DFT results

When Sn2GePb9 in P3m1, #156 is calculated with HISS, the average DOS within approximately ±0.4 eV of the Fermi level is 0.215 states/eV per atom.